DFT results

According to DFT-r2SCAN, monoclinic In5CsS8 (#12) has a frequency ω of the strongest infrared-active mode of 207 1/cm, an IR intensity of the most intense mode of 1272 km/mol, a total infrared absorption intensity of 5890 km/mol and a highest LO frequency of the IR-active modes of 349 1/cm.